Task: estimate the DFT (r2SCAN) result for Ba3Pd4As4 (Pmmm).
Answer: σ_abs/V for a small spherical nanoparticle in water at λ = 400–700 nm 17 μm²/μm³ and σ_abs/V for a small spherical nanoparticle in water at λ = 700–1350 nm 9.6 μm²/μm³